First-principles data

hydrogen-terminated germanium (110) with one Ge-H bond per top-layer atom, etch step (*Ge)(*GeH)2Ge(OH) + HF(g) → (*Ge)(*GeH)GeF(OH) + *GeH2 (HF breaking the Ge-Ge chain bond), lateral cell size: 1.36 nm² / r2SCAN+rVV10 / Ge-F distance at the transition state (a bond that the reaction forms) 2.08 Å / Ge-H distance at the transition state (a bond that the reaction forms) 1.70 Å / scissile F–H bond length in the transition structure 1.33 Å / TS bond distance of the Ge–Ge bond cleaved in the reaction 2.99 Å / lower bound for the imaginary wavenumber at the transition state 771 1/cm